Crystal; Space group; Case; Functional; Remark; Highest zone-center phonon [cm⁻¹]
Ba2Br5; Ibam; under biaxial strain of -1.5% in the (001) plane; DFT (PBEsol); without LO-TO splitting; 152
CrTi2; Cmcm; -; DFT (PBEsol); without LO-TO splitting; 272